First-principles data

We ran SevenNet-0 (machine-learned potential) on a neutral Ni vacancy in NiCuSn2 in Pmma (32-atom cell, from the pure elements) and found that its defect formation energy is 0.48 eV.

When the (0 0 1) surface of cesium borohydride in F-43m, no. 216 (14.4 Å thick layer) is calculated with DFT-HSE06, the surface energy is 0.08 J/m².

We ran DFT-PBEsol on the (0 0 1) surface of Cu3Ag in P4/nmm, no. 129 (13.7 Å thick layer) and found that its surface energy is 1.06 J/m².

When the (0 0 1) surface of NiBaSi in Cmce, no. 64 (3.8 Å thick layer) is calculated with BEEF-vdW, the calculated smallest direct gap is 0.493 eV.

We ran HISS on the (100) surface of YRuSi in P4/nmm (14.6 Å film) and found that its density of states within about 0.2 eV of the Fermi level is 0.505 states/eV per atom.

We ran AM05 on CoLaBC in Cc, no. 9 (remark: doubtful: it includes the strain energy of another functional's geometry) and found that its energy of formation is -0.25 eV per atom.

We ran DFT-r2SCAN on the Si_Pt defect in fluorite-type platinum dialuminide in Fm-3m, no. 225 (1/8 substitution) and found that its lattice constant a is 5.906 Å, its mean distance from the doped site to its 8 nearest neighbours is 2.611 Å and its change in volume per atom is 0.112 %.

When a nanosheet of Pt3HfS8 in C2/m, no. 12 (number of layers: 1) is calculated with r²SCAN+D3(BJ), the mean electron mass is 0.33 electron masses.

We ran HSE12s on Ca3Zn2Si4 in C2/m and found that its calculated band gap is 0.00 eV.

We ran rVV10 on platinum diselenide in R-3m, no. 166 and found that its density of states within about 0.4 eV of the Fermi level is 0.244 states/eV per atom.

When the Al_Si defect (site 1 of 3) in GaSr4Si3 in Pmm2, no. 25 (1/12 substitution) is calculated with SG4 (remark: doubtful: it includes the strain energy of another functional's geometry), the substitution energy is 0.62 eV.

We ran HISS on AlSc4YN6 in C2/m, no. 12 (remark: doubtful: the cell's symmetry or starting geometry may have kept it from a lower structure) and found that its calculated band gap is 1.83 eV.

We ran optPBE-vdW on the (10-10) surface of NiScMg in P-62m, no. 189 (18.2 Å thick layer) and found that its surface energy is 1.22 J/m².

When the (1 1 0) surface of InZnLaCa in F-43m, no. 216 (5.3 Å thick layer) is calculated with DFT-r2SCAN, the density of states within about 0.2 eV of the Fermi level is 0.533 states/eV per atom.

When ordered HgSe0.5Te0.5 in P3m1, no. 156 is calculated with DFT-r2SCAN, the calculated band gap is 0.00 eV.

When the (100) surface of Sr3Mg2Zn7 in C2/m (14.0 Å film) is calculated with DFT-HSE06, the density of states within about 0.2 eV of the Fermi level is 0.495 states/eV per atom.

When the (10-10) surface of GdPdSb in P63mc (11.8 Å film) is calculated with DFT-PBEsol, the mean distance to the nearest neighbour is 2.765 Å, the distance between the film's outermost nuclei is 10.60 Å and the shortest distance between two atoms is 2.635 Å.

When the neutral V_Y defect in YLi2RbCl6 in R-3, no. 148 (40 atoms per supercell, pure elements as reference) is calculated with DFT-r2SCAN, the defect formation energy is 14.07 eV.

When the neutral V_Br defect (site 2 of 3) in LuLi3Br6 in C2, no. 5 (30 atoms per supercell, pure elements as reference) is calculated with PET-OMat-S+D3(BJ) (machine-learned potential), the defect formation energy is 4.18 eV.

When the neutral V_Ru defect (site 1 of 3) in Al4CuRu3 in P4/mmm, no. 123 (32-atom host supercell) is calculated with DFT-HSE06, the density of states within about 0.4 eV of the Fermi level is 0.285 states/eV per atom.

When Ni7Mo6 in R-3m, no. 166 is calculated with EAM (force field), the volume is 13.4 Å³ per atom.

We ran DFT-HSE06 on ordered LiCu3Zr0.5Ti0.5Te4 in F-43m, no. 216 and found that its calculated band gap is 1.91 eV.

We ran DFT-HSE06 on the Zn_Cu defect (site 1 of 3) in ordered ScCu2Ga1.5Al0.5 in P-4m2, no. 115 (1/16 substitution) and found that its substitution energy is -0.13 eV.

We ran DFT-HSE06 on a neutral Y vacancy (next to 4 Mg and 8 Y) in CaMgY2 in P4mm (32-atom cell, from the pure elements) (remark: doubtful: it includes the strain energy of another functional's geometry) and found that its defect formation energy is 1.90 eV.

We ran mBEEF on MnCr2Ta3 in Cmmm, no. 65 (remark: doubtful: it includes the strain energy of another functional's geometry) and found that its energy of mixing from Cr5Mn and Ta5Mn in the Cmmm structure is -144.4 meV/atom.

We ran DFT-PBEsol on the neutral Vac_Pt defect (site 1 of 5) in Pt14VTa in P4/mmm, no. 123 (32 atoms per supercell, pure elements as reference) and found that its defect formation energy is 1.05 eV.

We ran PET-OMat-S (machine-learned potential) on the neutral I_Mn defect in MnRb2I6 in Fm-3m, no. 225 (36 atoms per supercell, pure elements as reference) and found that its defect formation energy is 2.25 eV.

When ordered NaLiMg0.5Zn0.5Te2 in Cm, no. 8 is calculated with DFT-PBEsol, the volume is 26.5 Å³ per atom.

We ran DFT-PBEsol on Ga2Zn2Y in Fmmm, no. 69 and found that its volume is 17.5 Å³ per atom.

When Ga2In2N3As in P3m1, no. 156 is calculated with SevenNet-0 (machine-learned potential), the volume is 16.8 Å³ per atom.

When the neutral Al_i defect in ordered SrPtGa0.5Al0.5 in C2/c, no. 15 (24 atoms per supercell, pure elements as reference) is calculated with DFT-r2SCAN, the defect formation energy is 1.64 eV.

When PdPtOCl2 in C2/c is calculated with MACE-MPA-0 (machine-learned potential) (remark: doubtful: it relaxed to a cell whose proportions differ from the given one's by over 8%), the shear modulus (Hill average) is 7.08 GPa, the Young's modulus (Hill average) is 18.96 GPa, the highest zone-centre vibration of the computed cell is 358.1 cm⁻¹, the energy of mixing from Pd2OCl2 and Pt2OCl2 in the I41/amd structure is -3.293 meV/atom, the Poisson's ratio (Hill average) is 0.340 and the longitudinal speed of sound in a polycrystal is 2.235 km/s.